Simulation summary

crystal; symmetry; case; theory; remark; highest optical phonon frequency at Γ [cm-1]
GaAlP2; P-4m2; +0.5% biaxial strain in the (001) plane; MACE-MPA-0 (machine-learned potential); without LO-TO splitting; 434